DFT results

Zn8S6TeSe (#6)
functional: DFT (r2SCAN)
hole effective mass m_h* harmonically averaged over directions: 0.352 m_e